Simulation summary

hybrid DFT (HSE06) predicts that monoclinic Ba$_{2}$SiSe$_{2}$S$_{2}$ [P2$_{1}$/m, No. 11] has a mean nearest-neighbour distance of Se of 2.263 angstrom and a mean nearest-neighbour distance of S of 2.121 angstrom.
hybrid DFT (HSE06) gives monoclinic Sn$_{2}$SiSe$_{2}$S$_{2}$ [Cm, No. 8] a mean nearest-neighbour distance of Se of 2.312 angstrom and a mean nearest-neighbour distance of S of 2.093 angstrom.
r2SCAN+D3(BJ) predicts that monoclinic Ga$_{2}$Te$_{4}$Se [C2/m, No. 12] has a mean nearest-neighbour distance of Se of 2.855 angstrom and a mean nearest-neighbour distance of Te of 2.612 angstrom.
DFT (r2SCAN) gives Cs2Cu2Cd2Se3S [Cm] a mean nearest-neighbour distance of Se of 2.263 angstrom and a mean nearest-neighbour distance of S of 2.139 angstrom.
HSE06+D3 predicts that monoclinic ordered SbSe$_{1.5}$S$_{0.5}$ [Cm, No. 8] has a mean nearest-neighbour distance of Se of 2.427 angstrom and a mean nearest-neighbour distance of S of 2.441 angstrom.
DFT-PBEsol predicts that monoclinic ordered BaGe$_{3}$Te$_{3.5}$Se$_{0.5}$ [Cm, No. 8] has a mean nearest-neighbour distance of Se of 2.571 angstrom and a mean nearest-neighbour distance of Te of 2.746 angstrom.
DFT-PBEsol predicts that Ba2Se3S [P1] has a mean nearest-neighbour distance of Se of 2.390 angstrom.
hybrid DFT (HSE06) gives monoclinic Rb$_{2}$BaCd$_{2}$SeS$_{3}$ [Cm, No. 8] a mean nearest-neighbour distance of Se of 2.580 angstrom and a mean nearest-neighbour distance of S of 2.583 angstrom.
HSE06+D3 gives monoclinic SbSe$_{2}$ [C2/m, No. 12] a mean nearest-neighbour distance of Se of 2.466 angstrom.
hybrid DFT (HSE06) gives monoclinic Cs$_{4}$CrSeS$_{3}$ [Cm, No. 8] a mean nearest-neighbour distance of Se of 2.365 angstrom and a mean nearest-neighbour distance of S of 2.194 angstrom.
hybrid DFT (HSE06) predicts that monoclinic Rb$_{2}$CaZn$_{2}$Se$_{4}$ [C2/m, No. 12] has a mean nearest-neighbour distance of Se of 2.477 angstrom.
DFT-PBEsol gives PbSn2ZnSe2S2 [P1] a mean nearest-neighbour distance of Se of 2.444 angstrom.
HSE06+D3 gives monoclinic YInSe$_{2}$S [Cm, No. 8] a mean nearest-neighbour distance of Se of 2.668 angstrom and a mean nearest-neighbour distance of S of 2.472 angstrom.
HSE06+D3 predicts that monoclinic ordered YInSe$_{0.5}$S$_{2.5}$ [Cm, No. 8] has a mean nearest-neighbour distance of Se of 2.753 angstrom and a mean nearest-neighbour distance of S of 2.494 angstrom.